Within HSE06, a (10-10) slab of Cd6SSe5 (P31m) (19.2 Å thick film) is found to have a calculated Eg of 1.99 eV.
Within HSE06, a (100) film of HfPd2Cu (about 8 Å thick ({110} on the underlying tetragonal axes), with Li for the outermost Cu) is found to have a calculated Eg of 0.00 eV.
Within BLYP, a (100) slab of Ca2Zn3 (Immm) (4.4 Å thick film) is found to have a calculated Eg of 0.00 eV.
Within HSE06, the (100) surface of Pb5Se4Te (Immm) (8.7 Å film) is found to have a calculated Eg of 1.34 eV.
A (110) slab of V3Au2 (I4/mmm) (4.3 Å thick film) was studied in HISS, where its calculated Eg equals 0.00 eV.
The (101) surface of CuAl5 (P4/mmm) (13.6 Å film) was studied in PBEsol, where its calculated Eg equals 0.00 eV.
Within PBEsol, Ru2Co2NiSi10 (C2/m) is found to have a calculated Eg of 0.00 eV.
Co2ZrGe2 (I4/mmm) was studied in HISS+SOC, where its calculated Eg equals 0.00 eV.
The (100) surface of Cu3Ge (I4/mmm) (14.7 Å film) was studied in r2SCAN, where its calculated Eg equals 0.00 eV.
Within r2SCAN, the (001) surface of Ta3W2C5 (Immm) (15.5 Å film) is found to have a calculated Eg of 0.00 eV.
A (100) slab of Ca2Ag (I4/mmm) (9.2 Å thick film) was studied in HISS, where its calculated Eg equals 0.00 eV.
Within r2SCAN, a (11-20) slab of YInSnBr6 (P312) (3.7 Å thick film) is found to have a calculated Eg of 2.78 eV.
A (110) slab of AuAlS2 (P2/c) (12.6 Å thick film) was studied in HSE06, where its calculated Eg equals 1.71 eV.
Within PBEsol, ScNi2P2 (I4/mmm) is found to have a calculated Eg of 0.00 eV.
Within TPSS, Co2Ni4Al9 (R3) is found to have a calculated Eg of 0.00 eV.
Within HSE06, Sr2AgB2S6 (C2/m) is found to have a calculated Eg of 0.00 eV.
Within HSE06+D3(BJ), a sheet of USeO5 (P21/m) (2 layers) is found to have a calculated Eg of 4.15 eV.
Within WC, CdZn3STe3 (Pmm2) is found to have a calculated Eg of 0.81 eV.
Within rVV10, a (100) slab of TiIrZn2 (P21/m) (9.9 Å thick film) is found to have a calculated Eg of 0.00 eV.
A (010) slab of Mg2CdO3 (Cc) (15.1 Å thick film) was studied in HISS, where its calculated Eg equals 3.92 eV.
Within GLLB-SC, a 2D sheet of Hf3S2Se2Te2 (C2) (1-layer) is found to have a calculated Eg of 1.04 eV.
Within HSE12s, a (110) film of Fe2CuAl3 (about 8 Å thick) is found to have a calculated Eg of 0.00 eV.
Within LDA (VWN), a 2D sheet of TaPdTe2 (P21/c) (2L) is found to have a calculated Eg of 0.00 eV.
Within HSE06, a (101) slab of Ba4CuZn (P4/mmm) (11.5 Å thick film) is found to have a calculated Eg of 0.00 eV.
The (001) surface of LuSn2 (Cmcm) (6.4 Å film) was studied in HSE12, where its calculated Eg equals 0.00 eV.
RhAg2F8 (C2/m) was studied in HSE06 (remark: doubtful), where its calculated Eg equals 0.54 eV.
The (110) surface of HfZrAuAg (P4mm) (7.3 Å film) was studied in HSEsol, where its calculated Eg equals 0.00 eV.
Within r2SCAN+SOC, a (100) slab of MgTi2Pt2 (P4/mbm) (11.3 Å thick film) is found to have a calculated Eg of 0.00 eV.
Within HSEsol, the (010) surface of Ca2ZrO4 (Pbam) (4.9 Å film) is found to have a calculated Eg of 4.58 eV.
The (010) surface of V4NiGa (Cmmm) (6.2 Å film) was studied in HSE06, where its calculated Eg equals 0.00 eV.
Sr4Cu3NiGe2Si2 (Fmm2) was studied in PBEsol, where its calculated Eg equals 0.00 eV.
A (11-20) slab of AlGeP (P3m1) (3.9 Å thick film) was studied in LDA, where its calculated Eg equals 1.11 eV.